Calculated properties

Compound; System; Theory; Remark; Result
SiFCH3* → CH3* + SiF* on the Si-terminated (10-11) surface of hexagonal MoSi2; -; optB88-vdW//rev-vdW-DF2; not checked against measurements; reaction energy for separately adsorbed reactants and products 0.00 eV
splitting of surface-bound C2H2 into 2 surface-bound CH fragments on iridium(111) with a pre-existing carbon coverage of 3.9 atoms per nm²; supercell area of 1.03 nm²; rev-vdW-DF2; "not checked against measurements; the search may have missed a lower arrangement of the layer"; reaction energy for separately adsorbed reactants and products -0.20 eV
C2H4_ads → CH2CH_ads + H_ads on silicon-terminated tetragonal WSi2(112); -; optB88-vdW//rev-vdW-DF2; not checked against measurements; reaction energy for separately adsorbed reactants and products 0.10 eV
the reaction CH2NH2* → CH2NH* + H* on Ni(111); -; optB88-vdW//rev-vdW-DF2; not checked against measurements; reaction energy for separately adsorbed reactants and products 0.11 eV
SrTiO3 in non-crystalline form; reaction Sr-O + H2O → Sr-OH + H-O of one molecule with one Sr-O bond, attack at Sr in 7-fold O coordination, breaking a typical 2.59 Å bond to O, which has 1 Ti and 3 Sr nearest neighbors and bond angles of 106°, 110° and 118° with that bond; r2SCAN+rVV10; "this method missed its lab check on reaction energies; a learned potential made the glass; other bonds change too; the search is unsure in glasses with a metal; the attacked bond doesn't fully break"; product-state energy with the free molecule plus empty glass as the zero of energy (negative = more stable) -0.02 eV
AlN(0001) with 75% of the surface Al atoms bearing NH2 and 25% bearing NH3; reaction N-H* + MoOF4 → N-MoOF3* + HF, surface cell area 1.00 nm²; ωB97M-V//r2SCAN+rVV10; "not checked against measurements; other bonds change too; the polar slab has an unscreened field"; "ΔEr for forming the adsorbed products from the non-interacting reactants -1.45 eV; overall reaction energy, separated reactants to separated products -0.78 eV; product desorption energy 0.67 eV"
Al(CH3)ClI* → Al(CH3)Cl* + I* on the Al-terminated θ-CuAl2(001) surface; -; optB88-vdW//rev-vdW-DF2; this method puts whole depositions too far uphill; reaction energy for separately adsorbed reactants and products 0.07 eV
the reaction Ta(CH3)2NCl2* → Ta(CH3)NCl2* + CH3* on N-terminated ε-TaN(10-11); -; r2SCAN+rVV10//rev-vdW-DF2; this method puts whole depositions too far uphill; reaction energy for separately adsorbed reactants and products -1.03 eV